Simulation summary

With r²SCAN, we obtain for SrLaMg4 (F-43m) an interband ε2 (0.5 eV) of 93, an interband ε2 (0.75 eV) of 98, an interband ε2 (1 eV) of 49, an interband ε2 (1.25 eV) of 27, an interband ε2 (1.5 eV) of 18 and an interband ε2 (2 eV) of 8.4. Calculations on VMnP (P$\bar{6}$2m) with r²SCAN yield an interband ε2 (0.5 eV) of 80, an interband ε2 (0.75 eV) of 59, an interband ε2 (1 eV) of 47, an interband ε2 (1.25 eV) of 39, an interband ε2 (1.5 eV) of 34 and an interband ε2 (2 eV) of 25. Calculations on Hf$_2$SbSe$_2$ (R$\bar{3}$m) with r²SCAN+rVV10 yield an interband ε2 (0.5 eV) of 8.9, an interband ε2 (0.75 eV) of 23, an interband ε2 (1 eV) of 16, an interband ε2 (1.25 eV) of 10, an interband ε2 (1.5 eV) of 9.1 and an interband ε2 (2 eV) of 7.4. With r²SCAN, we obtain for RhPt$_2$B (Pmmn) an interband ε2 (0.5 eV) of 106, an interband ε2 (0.75 eV) of 88, an interband ε2 (1 eV) of 58, an interband ε2 (1.25 eV) of 39, an interband ε2 (1.5 eV) of 28 and an interband ε2 (2 eV) of 16. Calculations on Y2Au3Zn4Al (P-4m2) with r²SCAN yield an interband ε2 (0.5 eV) of 99, an interband ε2 (0.75 eV) of 46, an interband ε2 (1 eV) of 29, an interband ε2 (1.25 eV) of 17, an interband ε2 (1.5 eV) of 12 and an interband ε2 (2 eV) of 8.6. Calculations on Nb3Al3C (Fd-3m) with r²SCAN yield an interband ε2 (0.5 eV) of 43, an interband ε2 (0.75 eV) of 40, an interband ε2 (1 eV) of 40, an interband ε2 (1.25 eV) of 42, an interband ε2 (1.5 eV) of 26 and an interband ε2 (2 eV) of 22. With r²SCAN, we obtain for Sc$_4$MgGa$_5$ (P4/mmm) an interband ε2 (3 eV) of 16 and an interband ε2 (5 eV) of 8.0. Calculations on Hf3Zn (Pm-3m) with r²SCAN yield an interband ε2 (3 eV) of 12 and an interband ε2 (5 eV) of 7.8.